Compound; System; Method; Remark; ¹⁷O quadrupole coupling constant (C_Q) [MHz]
InGaZnO₄ in the amorphous phase; "O atom (bonded to 2 Ga and 1 Zn; 2.85 Å from the defect) at interstitial H (charge -1; as H on metal; nearest metals Ga at 1.9 Å, In at 1.9 Å, Ga at 3.2 Å, Ga at 3.2 Å and Ga at 3.4 Å)"; LAK on r2SCAN geometries; "such values missed their lab check; a learned potential made the glass; usually not the lowest form at this charge; includes a lasting rearrangement of the glass"; 4.24